[r2SCAN+rVV10] bare Pd(111) slab, O atom (bonded to C, and to Pd of the surface; accepting an H bond from O) of intact adsorbed acetylacetone (enol), coverage 0.95 per nm²: interatomic distance between bonded O and C atoms = 1.32 angstrom, O–Pd bond length to the surface = 2.16 angstrom, accepted H-bond length (H···acceptor, O donor) = 1.66 angstrom, height z (z = 0 at the top heavy atom of the adsorbate-free surface) = 2.1 angstrom
[DD-RSH-CAM] trigonal Te (space group P3121), Cr_i (remark: an unsure finite-size correction; a lower state may be missing; a charge may not be stable; this method missed its lab check on levels): no-phonon line energy for electron trapping by the defect in charge state +2 = 0.26 eV
[r²SCAN] amorphous gallium zinc oxide with an atomic Ga:Zn ratio of 1:2, Ga atom (with a share of the trapped electrons; neighbours O at 1.83, 1.90 and 1.91 Å; nearest metal Ga at 2.48 Å; 1.43 Å from the defect) at an O vacancy (charge 0; the missing O was bonded to 3 Ga; nearest metals Ga at 1.4 Å, Ga at 1.7 Å, Ga at 2.4 Å, Zn at 3.4 Å and Zn at 3.7 Å) (remark: a learned potential made the glass; includes a lasting rearrangement of the glass): increase in s-electron count within the atomic sphere relative to the same atom without the defect = 0.08
[HSE06-D3(BJ)//r2SCAN+rVV10] SnF4(001) facet, reaction Sn(THF)* + 4 F* → Sn vacancy + SnF4(THF)(g) at a top Sn atom (originally bonded to 6 F), 1.65 nm² cell (remark: not checked against measurements): etch product desorption energy = 4.20 eV
[ωB97M-V//r2SCAN+rVV10] H-passivated InN(0001), reaction SiH2Cl2(g) + H* → SiH2Cl* + HCl(g) (exchange with a surface group; the molecule's Cl atom bonds to the surface group's H atom, and the rest of the molecule stays on the surface) at a surface In atom, H on three top atoms in four, 1.30 nm² cell (remark: not checked against measurements; other bonds change too): reaction energy ΔE, separated reactants → separated products = 0.51 eV, reaction energy ΔE, separated reactants → adsorbed products (before desorption) = -0.29 eV, desorption energy of the volatile product = 0.80 eV
[LAK on r2SCAN geometries] amorphous indium gallium oxide with an atomic In:Ga ratio of 2:1, Ga atom (bonded to 5 O at 1.89 to 2.10 Å), defect-free, quenched sample 3 (remark: such values missed their lab check; a learned potential made the glass): ⁷¹Ga C_Q = 24.6 MHz
[PBEsol] polar orthorhombic Hf0.5Zr0.5O2 with Ti substituting for 12.5% of the cations, (001) film at 0% biaxial strain, one quasi-random Hf14Zr14Ti4O64 cell, uniform polarization reversal with oxygen crossing the cation planes, through Pbcm (remark: the same calculation in r2SCAN+rVV10 missed its lab check; real films switch at far lower fields): forward intrinsic coercive field (maximum-slope estimate from the switching path) = 14.2 MV/cm, intrinsic coercive field from the maximum slope of the switching path, backward = 14.3 MV/cm
[ωB97M-V/C-PCM//B3LYP-D4 with no outer waters] reaction [CuBr(H2O)4]⁺ + Br⁻ ⇌ [CuBr2(H2O)3] + H2O in aqueous solution (remark: the same calculation in ωB97M-V/SMD missed its lab check): base-10 logarithm of the binding constant K at 25 °C = 5.6
[r2SCAN-D4//rev-vdW-DF2] solid Cd(C6H16N2)(hfac)2 (C6H16N2 has SMILES CCN(CC)CCN), molecular crystal, space group Pbca, 8 formula units per primitive cell, an ordered model of a disordered crystal (remark: the same calculation in rev-vdW-DF2 missed its lab check on differences between like compounds): static sublimation energy without vibrational contributions = 154.7 kJ/mol, ΔH_subl at 298 K (est., static energy less 2RT) = 149.7 kJ/mol, DFT-D4 dispersion term in the electronic sublimation energy = 77.5 kJ/mol
[r2SCAN on HSE06 geometries] hafnium oxide (HfO2) (space group Pca21), Va_O-Mg_Hf pair, charge +1, spin 1/2, on the O site with 3 Hf at a mean 2.10 Å, about C1 symmetry, nucleus: O with 1 Mg at 2.06 Å and 3 Hf at 2.10 to 2.21 Å, 2.86 Å from the atom with the most spin (remark: this charge is never the stable one; the electron may be partly the host's own): Voronoi spin population of the atom = 0.026 electrons
[r2SCAN+rVV10] Nb_2 adsorbed on pristine β-Si3N4(0001), unreacted with the surface (remark: this method missed its lab check; an atom lies within the surface; the surface is metastable, as it has a lower form; the flat form isn't level): energy of the non-flat (heaped or upright) geometry referenced to the flat-lying geometry = -0.18 eV
[harmonic transition-state theory on RPBE//rev-vdW-DF2] RhCl(PF3)2* → Rh(PF3)2* + Cl* on Rh(211) already carrying 11.2 × 10¹⁴ B adatoms/cm², 1.78 nm² cell (remark: the surface itself rearranges; a bond is so stretched that an adsorbate may be little more than its pieces; it may split as it lands; only an estimate, as no saddle converged; may be too fast, as any rise to the separated fragments isn't counted): log₁₀ of the forward rate constant k_f (s⁻¹) at 200 °C = 10.6, log₁₀ of the forward rate constant k_f (s⁻¹) at 300 °C = 11.0, log₁₀ of the forward rate constant k_f (s⁻¹) at 400 °C = 11.2
[HSE06 on r2SCAN geometries] amorphous multicomponent oxide with In, Ga and Zn cations in a mole ratio of 3:2:1, In atom (bonded to 6 O; 3.84 Å from the defect) at an O vacancy holding one H (charge +1; as H on metal; the missing O was bonded to 1 In and 2 Ga; nearest metals Ga at 1.7 Å, Ga at 2.1 Å, In at 2.5 Å, Ga at 3.0 Å and Zn at 3.6 Å) (remark: such values missed their lab check, which had only other elements; a learned potential made the glass): QCC C_Q for In-115 = 132 MHz
[r²SCAN] wurtzite Zn0.67Mg0.33O with Si on 2.08% of the cation sites and compensating vacancies on 2.08% of the cation sites, stress-free, one quasi-random Zn30Mg16SiO48 cell (remark: not checked against measurements): static dielectric constant in the c-plane, strain-clamped = 7.69, ε_∥(0) for E ∥ c at fixed strain = 8.67
[DLPNO-CCSD(T)/CBS//B3LYP-D4 plus ωB97M-V/SMD solvation] the aqueous cleavage of the Si-As bond of SiH2(OH)-AsH2 (a cluster model of arsenic-doped silicon) by acid hydrolysis with H3O⁺, 3 further explicit waters, etchant at 1 mol/L, associative path (remark: this method missed its lab check; probably too high, as the hydronium must stay beside the bond): ΔG(separated reactants → reactant complex) at 25 °C = 34.2 kJ/mol, G(TS1) − G(separated reactants), 2 H transfers, 25 °C = 93.3 kJ/mol, G_rel of the first intermediate (uncleaved bond) at 25 °C, referenced to the free reactants = 68.2 kJ/mol, Gibbs energy ΔG of the 2nd intermediate (addition complex) relative to the infinitely separated reactants at 25 °C = 39.2 kJ/mol, product-complex free energy at 25 °C, referenced to the free reactants = -23.4 kJ/mol
[HISS] W vacancy near the amorphous Al2O3/monolayer WSe2 interface, 3.2 Å into the monolayer WSe2 from interface 2, at a site bonded to 6 Se (remark: one site in one model; one charge is only metastable; the same calculation in HSE06 missed its lab check): ε(+1/0) − E_VBM (monolayer WSe2) = -0.10 eV
[r²SCAN] Zr atom occupying an Ni site in amorphous Ni60Nb40, mean over sites (remark: a learned potential made the glass): Bader charge of Zr = 1.15 e, V_B(Zr) = 14.1 Å³, magnetic moment on Zr = 0 Bohr magnetons, nearest-neighbor distance of Zr = 2.48 angstrom
[DD-RSH-CAM] monoclinic ZrO2 (space group P21/c), Y on Zr's site (remark: this method missed its lab check): ε(1+/1−) − E_v = 1.59 eV, E_c − ε(1+/1−) = 4.74 eV
[r²SCAN] bixbyite In2O3 (space group Ia-3), N_O-Ge_In pair, in its lowest form at each charge (remark: the supercell may bias an open shell's anisotropy; not checked against measurements): lowest (most negative or least positive) strain derivative of the formation energy among defect orientations, (001) biaxial tension, charge state +3, Fermi level at the valence band maximum = -115 meV/%, maximum dE_f/dε over defect orientations for biaxial tensile strain in the (001) plane, q = +3, E_F at the VBM = 62 meV/%, strain derivative of the defect formation energy for uniaxial stress along [110] (tensile strain positive), charge state +3, E_F at the VBM, minimum over defect orientations = -85 meV/%, strain coefficient of the formation energy (tension positive) for uniaxial loading along [110] with free lateral relaxation, most positive over orientations, charge +3, Fermi level at E_V = 49 meV/%
[LAK on r2SCAN geometries] low-density non-crystalline InGaZnO4 (mass density 5.24 g/cm³), O atom (neighbours Ga at 1.82 Å (which has 4 O), In at 2.10 Å (4 O), In at 2.12 Å (5 O); 3.36 Å from the defect) at an O vacancy with one H 3.8 Å away (charge 0; as H on metal; the missing O was bonded to 1 In and 2 Zn; the metals nearest to the vacant site are Zn at 1.8 Å, In at 1.9 Å, Zn at 2.1 Å, Zn at 2.5 Å and Zn at 3.2 Å) (remark: a learned potential made the glass; this form is never the stable one in HSE06): s contribution to the local spin moment in the PAW sphere = 0.006 electrons, p-projected spin density integrated over the atomic PAW sphere = 0.057 electrons
[r2SCAN + harmonic transition-state theory] titanium boride (TiB2) (space group P6/mmm), migration of the N interstitial, in the fastest direction, along [001] (remark: not checked against measurements; one hop wasn't confirmed by a DFT saddle, so a barrier may be higher; most of the impurity would be trapped at vacancies, so a measured diffusivity would be lower; reaching this path from the most stable site may cost more): log₁₀ D (D in m²/s) at 100 °C = -12.2, log₁₀ D (D in m²/s) at 400 °C = -10.0, log₁₀ D (D in m²/s) at 800 °C = -9.0, activation energy for diffusion from the Arrhenius slope at 400 °C = 0.36 eV, log10 D_0 (D_0 in m²/s, T = 400 °C) = -7.3
[LAK ΔSCF on r2SCAN geometries] amorphous multicomponent oxide with In, Ga and Zn cations in a mole ratio of 4:1:1, In atom (with a share of the trapped electrons; neighbours O at 2.05, 2.09, 2.41 and 2.50 Å; nearest metal In at 2.86 Å; 4.44 Å from the defect) at interstitial H (charge -1; as a hydroxyl; nearest metals Zn at 2.4 Å, In at 2.6 Å, In at 2.7 Å, In at 3.0 Å and In at 3.3 Å) (remark: not checked against measurements; a learned potential made the glass; metals trap two of the electrons, and in HSE06 such forms are almost never as stable as charge +1; includes a lasting rearrangement of the glass; without the cell's charged background, about 0.2 eV higher per unit of positive charge): In 3d core-level shift (CLS) from the mean In binding energy in the pristine film = -0.55 eV
[HSE06 ΔSCF on r2SCAN geometries] wurtzite GaN (space group P63mc), Ca on Ga's site next to Sc on Ga's site, charge -1, atom: Sc with 4 N at 2.00 to 2.09 Å, part of the defect (remark: such values missed their lab check, which had only other elements): Sc 2p binding energy minus that of scandium substituting for gallium in charge state 0 = -0.66 eV
[transition-state theory with Eckart tunneling on r2SCAN-D4//ωB97X-D3(BJ)] the gas-phase protolysis TaF5 + CH3C(O)OH → Ta(CH3C(O)O)F4 + HF (remark: the same calculation in ωB97M-V missed its lab check on rates; overstated, as the saddle lies below the reactants): decadic logarithm of the reaction rate constant in cm³ per molecule per second at 100 °C in the high-pressure limit = -12.3, decadic logarithm of the reaction rate constant in cm³ per molecule per second at 200 °C in the high-pressure limit = -12.8, decadic logarithm of the reaction rate constant in cm³ per molecule per second at 300 °C in the high-pressure limit = -13.2, decadic logarithm of the reaction rate constant in cm³ per molecule per second at 400 °C in the high-pressure limit = -13.4
[LAK on r2SCAN geometries] amorphous multicomponent oxide with In, Ga and Zn cations in a mole ratio of 1:4:1, Ga atom (neighbours O at 1.83, 1.84 and 1.89 Å; H at 1.56 Å; nearest metal Ga at 3.12 Å; 1.5 Å from the defect) at an O vacancy holding two H (charge +2; as one H on metal and a hydroxyl; the missing O was bonded to 3 Ga; nearest metals Ga at 1.5 Å, Zn at 2.9 Å, Ga at 3.0 Å, Ga at 3.0 Å and Ga at 3.0 Å) (remark: such values missed their lab check; a learned potential made the glass; includes a lasting rearrangement of the glass): ⁷¹Ga C_Q = -19.5 MHz, EFG tensor asymmetry = 0.46
[rev-vdW-DF2//r2SCAN+rVV10] OH-terminated α-Al2O3(0001) with a bridging-OH coverage of 15.3 per nm², reaction O-H* + SbCl3 → O-SbCl2* + HCl (first ligand exchange), 1.37 nm² cell (remark: r2SCAN+rVV10 missed its lab check on barriers; a higher saddle may lie on the way): ΔE‡ (from the adsorbed state) = 0.83 eV, E_TS relative to separated reactants = -0.09 eV, reverse barrier from an intermediate = 0.67 eV
[r2SCAN with semicore states] amorphous In-Zn oxide (In:Zn = 2:1), O atom (bonded to 4 In at 2.14 to 2.26 Å), defect-free, quenched sample 8 (remark: such values missed their lab check; a learned potential made the glass): ¹⁷O quadrupole coupling constant (C_Q) = 1.62 MHz
[r2SCAN+rVV10] t-phase Hf0.5Zr0.5O2 (P42/nmc) with 6.25% Tm (cation-site basis) and 1.56% compensating O vacancies (O-site basis), stress-free, one quasi-random Hf15Zr15Tm2O63 cell: Q_Bader(Tm), mean = 2.23 e, Q_Bader(Hf), mean = 2.73 e, Q_Bader(Zr), mean = 2.70 e, Q_Bader(O), mean = -1.36 e
[harmonic transition-state theory on optB88-vdW//rev-vdW-DF2] reaction of adsorbed cyclo[CH(O)CHCHCHCHCH] with adsorbed O to adsorbed cyclo[CCHCHCH(O)CHCH] and OH on Ir(100) (remark: the same calculation in rev-vdW-DF2 missed its lab check on barriers; the barrier may be too low, as DFT didn't follow the whole path): 300 °C reverse rate constant per site at unit coverages, log10(k/s⁻¹) = 3.1
[r2SCAN+rVV10] Si(111) (rest of the surface covered with H), reaction Br* + H* → HBr(g) (recombinative desorption) at two neighbouring top atoms (Si-Br and Si-H), 1.15 nm² cell (remark: the saddle covers only part of the step): TS bond length of the new Br-H bond = 1.72 angstrom, TS bond length of the scissile Si-H bond = 1.72 angstrom, TS bond length of the scissile Si-Br bond = 3.81 angstrom, lower bound on the magnitude of the TS imaginary frequency = 461 cm^-1
[r2SCAN+rVV10] otherwise H-covered diamond(001)-2×1, reaction H(g) + SiH3* → SiH2* + H2(g) (abstraction by a radical) at a surface C atom, a neighbouring C bears H, 1.01 nm² cell (remark: this method missed its lab check on barriers; no saddle was found): activation barrier from the start of the path = 0.00 eV, effective energy barrier including the desorption step (largest climb from any state to any later state) = 0.04 eV
[r2SCAN molecular dynamics] Si0.5Ge0.5(100)-(2×1), with one Cl on each dimer atom, one impact of a neutral 15 eV Ar atom, incident along the normal, on a line that passes 0.53 Å from Cl 2.0 Å above the top and 1.22 Å from Ge at the top, slab at 0 K, depths below the host's highest atom, negative above it (remark: one trajectory, not a mean): projectile depth at 1.3 fs = -5.68 angstrom, projectile depth at 8.9 fs = -5.03 angstrom, projectile depth at 16.6 fs = -4.38 angstrom, projectile depth at 25 fs = -3.74 angstrom, projectile depth at 29.2 fs = -3.50 angstrom, projectile depth at 41.7 fs = -3.21 angstrom